DFT results

1. amorphous In-Ga-Zn-O (In:Ga:Zn = 4:1:1), O atom (bonded to 1 In and 3 Zn; 2.76 Å from the defect) at an O vacancy (charge 0; the missing O was bonded to 3 In and 2 Zn; nearest metals In at 1.5 Å, In at 2.3 Å, In at 2.4 Å, Zn at 2.4 Å and Zn at 2.5 Å): LAK on r2SCAN geometries (remark: such values missed their lab check; a learned potential made the glass) ¹⁷O quadrupolar coupling constant C_Q 2.36 MHz
2. Si2CN4 in Aea2, Pt_C defect: r2SCAN (remark: the spin is unsure) m_loc(Pt), q = -1, PAW-sphere projection 0.41 Bohr magnetons, m_loc(Pt), q = -2, PAW-sphere projection 0.92 Bohr magnetons, m_loc(Pt), q = -3, PAW-sphere projection 0.62 Bohr magnetons
3. HfO2/SiO2 bilayer on (001) silicon, O atom (bonded to 3 Hf at 2.02 to 2.35 Å; 1.8 Å from the defect's centre; 4.9 Å into the amorphous HfO2 from the SiO2/HfO2 interface nearest the channel's lower face) at an O vacancy (charge +2; 4.5 Å into the amorphous HfO2 from the SiO2/HfO2 interface nearest the channel's upper face) in a stack: HSE06 ΔSCF (remark: atoms' shifts narrowly missed their lab check; one small model of the interface; includes a wider rearrangement of the stack; a final state kept from drawing electrons into an empty level; includes this model's interface dipole) EB(O 1s) − mean EB(O 1s, interior of defect-free a-SiO2 on the upper channel face) -1.57 eV
4. amorphous In-Zn oxide (In:Zn = 1:2), In atom (bonded to 5 O; 3.52 Å from the defect) at interstitial H (charge -1; as a hydroxyl; nearest metals Zn at 2.5 Å, Zn at 2.6 Å, Zn at 2.7 Å, Zn at 2.8 Å and Zn at 2.9 Å): HSE06 on r2SCAN geometries (remark: such values missed their lab check, which had only other elements; a learned potential made the glass; it may ionize in a larger cell; metals trap two of the electrons, and in HSE06 such forms are almost never as stable as charge +1; includes a lasting rearrangement of the glass) ¹¹⁵In C_Q 177 MHz
5. wurtzite AlN with Ca on 8.33% of the cation sites and Hf on 8.33% of the cation sites, (0001) film at +2% biaxial strain, one quasi-random Al40Ca4Hf4N48 cell, lowest unconstrained path found for polarization reversal in 48 formula units: r2SCAN+rVV10 volume per cation at the transition state 23.03 Å^3, c/a at the transition state 1.525, theoretical bandgap (at the transition state) 3.00 eV
6. 3C-SiC in F-43m, Ag on Si's site, net spin 3 μB at charge 0 and 2 μB at charge -1: DD-r2SCAN (remark: the spin is unsure) mass-weighted displacement ΔQ between charge states 0 and -1 0.70 amu^½ Å, largest single-atom relaxation between charge states 0 and -1 0.04 Å
7. the reaction SiF2I2* → SiF2I* + I* on Ni/Si-terminated NiSi(010) (axes b < a < c): optB88-vdW//rev-vdW-DF2 (remark: the same calculation in rev-vdW-DF2 missed its lab check) activation energy from the adsorbed reactant 0.09 eV, apparent activation barrier, referenced to the gas-phase reactant -0.58 eV
8. beta-Ga2O3, C_O-Sn_Ga, charge +1, on the O site with 3 Ga at 1.84 to 1.94 Å and the Ga site with 6 O at 1.94 to 2.07 Å, atom: Ga with 3 O at 1.85 to 1.89 Å and 1 C at 1.94 Å, 1.9 Å from the defect: HSE06 ΔSCF on r2SCAN geometries (remark: such values missed their lab check, which had only other elements) Ga 2p core-level shift relative to the same site in the perfect crystal -0.16 eV, Ga 2p binding energy minus its site-averaged value in the defect-free lattice -0.12 eV
9. amorphous HfO2 after 0.8 per nm² O-to-2 Cl replacements on the bare surface, recoil ejection of Hf from the surface, kick along the outward normal to the Hf atom, which has 5 Hf-O and 1 Hf-Cl bonds to the surface and lies 1.50 Å below the highest atom, 1.19 nm² cell at 0 K, one trajectory after a recoil of 18.69 eV, the departing fragment being the kicked atoms with any ligands that hung on them, less any that have broken away: r2SCAN molecular dynamics (remark: a learned potential made the glass) height of the departing fragment above its starting position at 113.92 fs 3.50 Å, height of the departing fragment above its starting position at 150.38 fs 4.04 Å, height of the departing fragment above its starting position at 183.37 fs 4.53 Å, height of the departing fragment above its starting position at 226.39 fs 5.02 Å, height of the departing fragment above its starting position at 286.26 fs 5.53 Å
10. amorphous In-Ga-Zn-O (In:Ga:Zn = 1:1:2), Zn atom (with a share of the trapped electrons; neighbours O at 1.95, 2.02 and 2.10 Å; nearest metal In at 2.69 Å; 1.61 Å from the defect) at an O vacancy (charge 0; the missing O was bonded to 2 In and 2 Zn; nearest metals Zn at 1.6 Å, In at 1.9 Å, In at 2.4 Å, Zn at 2.6 Å and Ga at 3.3 Å): r2SCAN (remark: such values missed their lab check; a learned potential made the glass; the sign means little, as η is near 1) ⁶⁷Zn C_Q -14.6 MHz, quadrupole asymmetry parameter η 0.89
11. bare a-Al2O3 surface, C atom (bonded to 3 H and C) of intact adsorbed acetic acid, surface coverage 0.90 nm⁻²: r2SCAN ΔSCF on r2SCAN+rVV10 geometries (remark: not checked against measurements; one small patch, and a learned potential made the glass; at best metastable, as a reacted form is lower) C 1s XPS chemical shift referenced to the C atom bonded to C and 3 H in the free AcOH molecule 0.38 eV, initial-state C 1s binding energy shift with respect to C bound to 3 H and another C in gaseous AcOH 1.25 eV, C 1s final-state shift vs. C with 3 H and one C as nearest neighbors in AcOH vapor -0.87 eV
12. c-Si, Ag_Si defect, charge +1, spin 1, about Cs symmetry, nucleus: Si with 4 Si at 2.35 to 2.36 Å, 6.79 Å from the atom with the most spin, mean of 5 alike: DD-PBE0 on HSE06 geometries (remark: the ground state is unsure; the isotropic part lacks core polarization) A_iso(²⁹Si) -7.85 MHz, ²⁹Si anisotropic hyperfine parameter b (with A∥ = a + 2b) -2.20 MHz
13. clean (110) facet of RuAl, ordered monolayer of the phosphonic acid C4H11O3P (R-PO(OH)2 → RPO3* + H2, R = butyl), surface density 3.99 molecules per nm², 1 in each cell: optB88-vdW on rev-vdW-DF2 geometries (remark: not checked against measurements; r2SCAN+rVV10's magnetism here may be an artefact) grafting energy per molecule from the vapour onto the ungrafted surface (favourable when negative) -2.37 eV
14. 4H-SiC (P63mc) with Mn on 6.25% of the Si sites (3.0×10²¹ cm⁻³), periodic array of neutral dopants, site beside 4 C (quasi-cubic), at the undoped r2SCAN lattice, site symmetry 3m, no spin-orbit coupling: HSE06 on r2SCAN geometries (remark: not checked against measurements; another form is close in energy, and other methods may prefer it; one dopant per cell can't show mixed charge states) number of mobile carriers per dopant in the bands of the host 0.00
15. bare Cu(111) slab, one impact of a neutral 25 eV Xe atom, normal incidence, impact line 0.71 Å from one top Cu atom and 1.90 Å from another top Cu atom, slab at 0 K: r2SCAN molecular dynamics (remark: not checked against measurements; a longer run might end differently; one trajectory, not a mean) number of unhealed bond breaks in the slab 0.00
16. α-cristobalite SiO2(101) with 4.9 single silanols per nm², band of the Si-O stretch of OH bonded to Hf and Si (mixed with the motion of the slab's own bonds; one mode per cell) at the reacting site after the step B-O-H* + HfCl4 → B-O-HfCl3* + HCl (earlier: BCl3 binds at O-H and loses Cl as HCl, then H2O replaces the grafted group's Cl with OH, releasing HCl (twice)), 1.6 nm² cell: PBEsol (remark: the product may have lower forms) ⟨d⟩ of the stretching bonds 1.663 Å